gaseous In(OiPr)3⁻, doublet, anion of: triisopropoxoindium / ωB97X-D3(BJ) / ZPVE: 7.972 eV
gaseous MnO3Cl⁻, doublet, anion of: chlorotrioxomanganese / ωB97X-D3(BJ) / ZPVE: 0.297 eV / lowest vibrational frequency in the harmonic approximation: 188 cm-1 / maximum harmonic vibrational wavenumber: 1010 cm-1
gaseous Ni(CO)(PH3), name: carbonyl(phosphine)nickel / ωB97X-D3(BJ) / ZPVE: 0.950 eV / lowest vibrational frequency in the harmonic approximation: 25 cm-1 / maximum harmonic vibrational wavenumber: 2495 cm-1
gaseous IrF3Cl⁺, singlet, cation of: chlorotrifluoroiridium / ωB97X-D3(BJ) (remark: a ground state's spin is unsure) / ZPVE: 0.211 eV / lowest vibrational frequency in the harmonic approximation: 93 cm-1 / maximum harmonic vibrational wavenumber: 776 cm-1
gaseous TiH4, name: titanium tetrahydride / ωB97X-D3(BJ) / ZPVE: 0.613 eV / lowest vibrational frequency in the harmonic approximation: 513 cm-1 / maximum harmonic vibrational wavenumber: 1854 cm-1
gaseous SiH2Me⁻, singlet, anion of: dihydrido(methyl)silicon / ωB97X-D3(BJ) / ZPVE: 1.355 eV / lowest vibrational frequency in the harmonic approximation: 205 cm-1 / maximum harmonic vibrational wavenumber: 3081 cm-1
gaseous Mo(iPr)F5⁺, doublet, in loosely held pieces, cation of: pentafluoro(isopropyl)molybdenum / ωB97X-D3(BJ) (remark: DFT may falsely share the charge between the ion's pieces) / ZPVE: 2.902 eV
gaseous Ta(OMe)3⁺, doublet, cation of: trimethoxotantalum / ωB97X-D3(BJ) / ZPVE: 3.443 eV
gaseous GeF2(NH2)2, name: diaminodifluorogermane / ωB97X-D3(BJ) / ZPVE: 1.557 eV
gaseous SeBr3⁻, singlet, anion of: selenium tribromide / ωB97X-D3(BJ) / ZPVE: 0.057 eV
gaseous Cr(PF3)3⁺, sextet, cation of: tris(trifluorophosphine)chromium / ωB97X-D3(BJ) / ZPVE: 0.850 eV
gaseous PCl⁺, doublet, cation of: phosphorus monochloride / ωB97X-D3(BJ) / ZPVE: 0.045 eV / vibrational wavenumber in the harmonic approximation: 723 cm-1